crystal; space group; functional; result
BaCu(SeO4)2; P-1; r²SCAN+U; "average net Bader charge per Ba atom 1.71 e; average net Bader charge per Cu atom 1.37 e; average net Bader charge per Se atom 2.93 e; average net Bader charge per O atom -1.12 e"
LaYC4; C2/m; r2SCAN; "average net Bader charge per La atom 1.81 e; average net Bader charge per Y atom 1.98 e; average net Bader charge per C atom -0.95 e"
SrYPuO6; P-31c; r²SCAN+U; "average net Bader charge per Sr atom 1.70 e; average net Bader charge per Y atom 2.23 e; average net Bader charge per Pu atom 2.74 e; average net Bader charge per O atom -1.11 e"
Sr3Zn3Ga; C2/m; r2SCAN; "average net Bader charge per Sr atom 1.26 e; average net Bader charge per Zn atom -0.96 e; average net Bader charge per Ga atom -0.90 e"
Rb2RaCd2O4; C2/m; r2SCAN; "average net Bader charge per Rb atom 0.82 e; average net Bader charge per Ra atom 1.56 e; average net Bader charge per Cd atom 1.04 e; average net Bader charge per O atom -1.32 e"
Hf4Pd7Ga6; Im-3m; r2SCAN; "average net Bader charge per Hf atom 1.73 e; average net Bader charge per Pd atom -0.96 e; average net Bader charge per Ga atom -0.03 e"
KNiPaTe3; P2_1/m; r²SCAN+rVV10; "average net Bader charge per K atom 0.80 e; average net Bader charge per Ni atom -0.08 e; average net Bader charge per Pa atom 1.80 e; average net Bader charge per Te atom -0.84 e"
PdAu2Bi4; R-3m; r²SCAN+rVV10; "average net Bader charge per Pd atom -0.40 e; average net Bader charge per Au atom -0.63 e; average net Bader charge per Bi atom 0.42 e"
Pd14ZnBi; P4/mmm; r2SCAN; "average net Bader charge per Pd atom -0.10 e; average net Bader charge per Zn atom 0.58 e; average net Bader charge per Bi atom 0.77 e"
CaAu3In2; P6/mmm; r2SCAN; "average net Bader charge per Ca atom 1.46 e; average net Bader charge per Au atom -0.76 e; average net Bader charge per In atom 0.41 e"
BaRhIrB2; I-4m2; r2SCAN; "average net Bader charge per Ba atom 1.30 e; average net Bader charge per Rh atom -0.34 e; average net Bader charge per Ir atom -0.69 e; average net Bader charge per B atom -0.13 e"
Hf4NiGe4; C2/m; r2SCAN; "average net Bader charge per Hf atom 1.41 e; average net Bader charge per Ni atom -0.57 e; average net Bader charge per Ge atom -1.27 e"